Simulation summary

α-cristobalite SiO₂(101) surface with 4.9 single silanol groups per nm², band of the antisymmetric Hf-O stretch of O bonded to C and Hf (one mode per cell) at the reacting site after the step O-H* + Hf(OEt)4 → O-Hf(OEt)3* + EtOH, 1.6 nm² surface cell
functional: rev-vdW-DF2
remark: the product may have lower forms
mean length of the bonds involved in the stretch: 1.929 angstrom